Calculated properties

According to HSE06 hybrid DFT, the Sc_Hf–Mg_Hf center in ferroelectric orthorhombic hafnium(IV) oxide (charge 0, spin 1/2, about C1 symmetry, nucleus: Sc with 6 O at 2.02 to 2.26 Å, part of the defect, 4.17 Å from the atom with the most spin) (remark: not checked against measurements; a lower, rearranged state exists; the electron may be partly the host's own; the sign means little, as η is near 1) has a CQ(⁴⁵Sc) of -18.4 MHz and a η_EFG of 0.90.